DFT results

Σ5(310) grain boundary in Cu with a vacancy at the loose site by r²SCAN (CP2K, on a learned potential's structure, mesh ang: 28, transmission mesh ang: 130) → grain boundary specific resistivity 0.355 fΩ m²
O$_2$ on the (111) face of iridium with 3/8 of a monolayer of O adatoms at sites neighboring the pair by r²SCAN (VASP) → O$_2$ dissociation barrier height 0.10 eV, ΔE for dissociative adsorption of O$_2$ -1.98 eV, work function prior to adsorption of O$_2$ 6.04 eV